* cubic PbTiO3 (space group Pm-3m), (100) surface: band alignment in G0W0 (on r²SCAN's bands) (remark: about 0.5 eV more on a face of like energy; the crystal distorts in a learned potential) limiting barrier from silicon by G0W0 0.18 eV